DFT results

a free-standing (001) film of 6 cation layers cut from antipolar orthorhombic (Pbca) HfO2, indexed on a 10.0 × 5.2 × 5.0 Å cell, bare, doped with 2 Y for Hf and 1 O vacancy per 52 Å² cell, dopants in the outermost cation layer by PBEsol on r2SCAN+rVV10 geometries (remark: the same calculation in r2SCAN+rVV10 missed its lab check; includes a rearrangement of a face with the dopants in the middle) -> ΔE_seg of Y from the middle of the slab (favorable if < 0) -0.571 eV per Y
isolated GaN(10-10) slab of 6 cation planes built from the P6_3mc wurtzite phase, 2×1 cell, bare, doped with 1 Y for Ga per 33 Å² cell, dopants in the outermost cation layer by PBEsol on r2SCAN+rVV10 geometries (remark: the same calculation in r2SCAN+rVV10 missed its lab check) -> ΔE_seg of Y from the middle of the slab (favorable if < 0) -1.057 eV per Y